Simulation summary

vdW-DF gives Co1 Ru2 in P-62m a density of states within about 0.2 eV of the Fermi level of 1.204 states/eV per atom. vdW-DF-cx gives Ge1 Pd1 Ti1 in P-62m (uniaxial [11-20] strain of -1%) a density of states within about 0.2 eV of the Fermi level of 0.486 states/eV per atom. DFT-r2SCAN predicts that C4 Hf1 Zr3 in P4/mmm has a density of states within about 0.2 eV of the Fermi level of 0.124 states/eV per atom. DFT-PBEsol predicts that Na2ScBiSb in P4/nmm has a density of states within about 0.2 eV of the Fermi level of 0.811 states/eV per atom. DFT-PBEsol predicts that Co1 Fe2 Ni1 in I-4m2 has a density of states within about 0.2 eV of the Fermi level of 0.886 states/eV per atom, a mean Fermi velocity of 2.860 10⁵ m/s, a spin polarisation near the Fermi level of -45.19 % and a largest spin moment on one atom of 2.531 μB. DFT-PBEsol predicts that tetragonal TiRh (-3% isotropic strain within the (110) plane) has a density of states within about 0.2 eV of the Fermi level of 1.251 states/eV per atom and a mean Fermi velocity of 3.516 10⁵ m/s. DFT-PBEsol gives Heusler Ni2MnSn in Fm-3m a density of states within about 0.2 eV of the Fermi level of 0.658 states/eV per atom, a mean Fermi velocity of 4.405 10⁵ m/s, a spin polarisation near the Fermi level of -27.73 %, a largest spin moment on one atom of 3.466 μB, a Drude plasma energy (mean over directions) of 5.716 eV and a resistivity times mean free path, ρλ (mean over directions) of 8.765 10⁻¹⁶ Ω m². DFT-PBEsol gives C3 Hf2 Zr1 in I4/mmm (with the lattice vectors of Hf2TiC3) a density of states within about 0.2 eV of the Fermi level of 0.134 states/eV per atom. DFT-PBE predicts that LaTe (lanthanum monotelluride) in P6_3/mmc has a density of states within about 0.2 eV of the Fermi level of 0.754 states/eV per atom. PBE+D3(BJ) gives Sb1 Se4 Ta1 in P-6m2 (-3% (0001) biaxial strain, out-of-plane dimension fixed) a density of states within about 0.2 eV of the Fermi level of 0.637 states/eV per atom, an energy relative to the unstrained cell of 22.83 meV/atom and a mean in-plane stress, positive in tension of -5.385 GPa. GFN1-xTB (tight binding) predicts that GeC in Pmma has a density of states within about 0.2 eV of the Fermi level of 0.117 states/eV per atom. As measured, unstrained SrCoO3 (cubic perovskite, Pm-3m) has an ordered moment of 2.1 μB (polycrystal, for Co, electrochemical synthesis). rSCAN predicts that cubic perovskite strontium cobaltite (-1% isotropic strain within the (001) plane) has a density of states within about 0.2 eV of the Fermi level of 0.600 states/eV per atom, a spin polarisation near the Fermi level of -70.27 %, a largest spin moment on one atom of 2.121 μB, an energy relative to the unstrained cell of 0.317 meV/atom and a mean in-plane stress, positive in tension of -1.465 GPa. DFT (LDA) gives CoCu2 in I4/mmm a density of states within about 0.2 eV of the Fermi level of 0.907 states/eV per atom, a mean Fermi velocity of 3.306 10⁵ m/s, a spin polarisation near the Fermi level of -63.17 % and a largest spin moment on one atom of 1.572 μB. DFT-PBEsol predicts that BaSb2 in P6/mmm has a density of states within about 0.2 eV of the Fermi level of 0.549 states/eV per atom and a mean Fermi velocity of 5.267 10⁵ m/s. DFT-PBE predicts that Ir4 Sc1 Sr1 in F-43m (+4.5% (001) biaxial strain, out-of-plane dimension fixed) has a density of states within about 0.2 eV of the Fermi level of 0.808 states/eV per atom. DFT-PBE predicts that α-chromium has a density of states within about 0.2 eV of the Fermi level of 0.686 states/eV per atom, a mean Fermi velocity of 5.231 10⁵ m/s, a Drude plasma energy (mean over directions) of 6.973 eV and a resistivity times mean free path, ρλ (mean over directions) of 6.111 10⁻¹⁶ Ω m². DFT (LDA) gives cubic perovskite SrNbO3 in Pm-3m (-0.5% biaxial strain in the (001) plane) (remark: doubtful) a density of states within about 0.2 eV of the Fermi level of 0.245 states/eV per atom. DFT (LDA) predicts that ZnSnN2 (zinc tin nitride) in P-6m2 has a density of states within about 0.2 eV of the Fermi level of 0.267 states/eV per atom and a mean Fermi velocity of 3.123 10⁵ m/s. PW91 gives Re3B in Cmcm (at 9 GPa) a density of states within about 0.2 eV of the Fermi level of 0.544 states/eV per atom. WC predicts that ZrNbF6 in Fm-3m has a density of states within about 0.2 eV of the Fermi level of 1.060 states/eV per atom. revPBE gives CuTaCo2 in P4/mmm a density of states within about 0.2 eV of the Fermi level of 0.622 states/eV per atom, a mean Fermi velocity of 1.884 10⁵ m/s, a spin polarisation near the Fermi level of -16.20 % and a largest spin moment on one atom of 0.141 μB. DFT-PBE predicts that Al1 In1 P1 Sb1 in P3m1 (-1% isotropic strain within the (11-20) plane) has a density of states within about 0.2 eV of the Fermi level of 0.078 states/eV per atom, an energy relative to the unstrained cell of 1.663 meV/atom and a mean in-plane stress, positive in tension of -0.985 GPa. DFT-PBE gives Si4 W3 Zr1 in Pmm2 (under uniaxial strain of +1% in the [010] direction, other dimensions fixed) a density of states within about 0.2 eV of the Fermi level of 0.446 states/eV per atom. DFT-r2SCAN predicts that As1 Ga3 P2 in P-3m1 has a density of states within about 0.2 eV of the Fermi level of 0.415 states/eV per atom.